Formula	Symmetry	Case	Method	Electron effective mass m* [mₑ]
hexagonal NaLiB2C2	P-6m2, no. 187	-	GGA-PBEsol	0.34
Sr2MgSO6	Fm-3m	-	GGA-PBEsol	0.42
CaSbNO2	I4/mcm	-	LAK	0.26
rhombohedral Al7As4Sb3	R3, no. 146	+2.4% [0001] uniaxial strain	HSE	0.32